{"compound": "orthorhombic Zn2AsN3", "space_group": "Cmc2_1", "method": "G0W0 with the Wannier-Mott model (from r2SCAN)", "remark": "with the binding by the Wannier-Mott model", "G0W0-BSE energy of the first direct exciton [eV]": 3.21}
{"compound": "orthorhombic LaGaN2", "space_group": "Pbca", "method": "G0W0 with the Wannier-Mott model (from r2SCAN)", "G0W0-BSE energy of the first direct exciton [eV]": 3.09}